Ru at the Σ13 (510)[001] STGB in bcc Mo (one solute atom per 0.76 nm²) was studied in GGA-PBEsol (remark: only its sign in r2SCAN was checked against measurements), where its Rice-Wang change in the work of separation per solute atom (negative if embrittling) (solute left where the cleavage finds it) equals -0.21 eV. interstitial B at the Σ11 (113)[1-10] symmetric tilt grain boundary in L12 Al3Sc (one solute atom per 1.11 nm²) was studied in GGA-PBEsol (remark: not checked against measurements), where its Rice-Wang change in the work of separation per solute atom (negative if embrittling) (solute at its most stable site on either fracture surface) equals 0.19 eV. Al-substituting Cu at the [001] symmetric tilt Σ5 (310) grain boundary in CsCl-type RuAl (one solute atom per 0.84 nm²) was studied in r²SCAN (remark: not checked against measurements), where its Rice-Wang change in the work of separation per solute atom (negative if embrittling) (solute at its most stable site on either fracture surface) equals 0.17 eV, its change in the work of separation per area (solute at its most stable site on either fracture surface) equals 0.03 J/m² and its free-surface segregation energy from a substitutional site in bulk RuAl (negative if bound) (solute at its most stable site on either fracture surface) equals -0.66 eV. Mg impurity at the Σ7 (21-30)[0001] symmetric tilt grain boundary in hexagonal close-packed Ru (one solute atom per 0.61 nm²) was studied in r²SCAN (remark: only its sign was checked against measurements; the host has moments that may be an artifact), where its Rice-Wang change in the work of separation per solute atom (negative if embrittling) (solute at its most stable site on either fracture surface) equals -0.67 eV and its change in the work of separation per area (solute at its most stable site on either fracture surface) equals -0.18 J/m².